With rev-vdW-DF2, we obtain for methanol on clean Ru(0001) (adsorbed without dissociation, 0.99/nm²) (remark: the same calculation in r2SCAN+rVV10 missed its lab check) an electronic adsorption energy ΔE<sub>ads</sub>, exothermic negative of -0.76 eV.
With ωB97M-V//r2SCAN+rVV10, we obtain for atomic Cl adsorbed on hydroxylated wurtzite ZnO(10-10), with 3.0 terminal OH, 3.0 bridging OH and 3.0 H2O per nm² (coverage 0.75 per nm²) (remark: not checked against measurements) an electronic adsorption energy ΔE<sub>ads</sub>, exothermic negative of -0.73 eV and an E<sub>ad</sub> referenced to 0.5 Cl<sub>2</sub> of 0.52 eV.